PET-OMat-S (machine-learned potential) gives barium aluminum niobate [P4/mmm] a volume per atom of 13.3 Å³ per atom.
PBE+D3(BJ) gives Ga5Al3Se8 [P3m1] (+2% biaxial strain in the (0001) plane) (remark: without LO-TO splitting) a highest phonon wavenumber at q = 0 (without LO–TO splitting) of 402 cm⁻¹.